Simulation summary

[optB88-vdW//rev-vdW-DF2] the reaction Hdmpd* → dmpd* + H* on Ru(10-11), Hdmpd: 2,4-dimethyl-1,3-pentadiene, dmpd: 2,4-dimethylpentadienyl (remark: not checked against measurements): reaction energy for separately adsorbed reactants and products = -0.41 eV